transition-state theory on rev-vdW-DF2//r2SCAN+rVV10 (no better than guessing on published processes) predicts that the initial uptake of (cyclopentadienyl)tris(dimethylamido)hafnium with no inhibitor on Ru(0001), with a full layer of H in fcc hollows versus amorphous SiO2 with 4.1 OH per nm² (P<sub>prec</sub> = 10 Pa) (remark: this method missed its lab check on sticking probabilities; first steps on ideal surfaces, not a film's selectivity; one patch of a glass that a learned potential made; the slab has a lower form; this approach missed its lab check on selectivity; uptake on H-covered Ru is rough) has a log10 of the uptake rate on H-covered Ru over that on SiO2 (150 °C) of -9.9, a log10 of the uptake rate on H-covered Ru over that on SiO2 (250 °C) of -9.1 and a log10 of the uptake rate on H-covered Ru over that on SiO2 (350 °C) of -8.5.